Computed values

Calculations on monoclinic Ag2NiO2 [C2/m, monoclinic] with r2SCAN meta-GGA (remark: the magnetic order is undecided) yield a magnetic moment of 0.00 μB per atom.